Calculated properties

Crystal  Space group  Case  Functional  DOS near E_F (about ±0.4 eV) [states/eV per atom]
Pd2AgSn  P4/mmm, tetragonal  neutral antisite palladium on the tin sublattice, supercell of 32 atoms  HSEsol  0.306